Computed values

Formula  Case  Theory  Remark  Ta-N bond length (2 nearest N atoms) [Å]  Ta–N distance (3rd nearest N atom) [Å]  Separation between tantalum and its 4th closest neighboring nitrogen atom [Å]
wurtzite aluminum nitride  tantalum incorporated on the aluminum sublattice, defect charge +1, spin magnetic moment 1 μ$_{B}$  PBEsol  from a small supercell, whose images affect the defect strongly  1.96  2.02  2.07